Q: What does BLYP give for neutral N in an interstitial position ($\mathrm{N_{i}}$) in Ti$_{5}$Ir$_{3}$ [P6$_{3}$/mcm] (supercell of 32 atoms)?
A: The density of states N(E) averaged over approximately E$_{F}$ ± 0.4 eV is 1.046 states/eV per atom.

Q: What does HSE06 hybrid DFT give for Si replacing Al ($\mathrm{Si_{Al}}$) (site 1 of 2) in InGa$_{5}$Al$_{2}$As$_{8}$ [R3m] (site fraction 1/6) (remark: doubtful: it includes the strain energy of another functional's geometry)?
A: The ΔE$_{sub}$ is 2.22 eV.

Task: estimate the BEEF-vdW result for a neutral Ge interstitial in Cu2Ge [P4/nmm] (24-atom cell).
Answer: density of states N(E) averaged over approximately E$_{F}$ ± 0.4 eV 0.295 states/eV per atom

Q: What does PBEsol+D3 give for a (010) film of Al2BAs3 (about 11 Å thick (on the ordered crystal's own axes))?
A: The E$_{vac}$ − E$_{CBM}$ is 4.11 eV.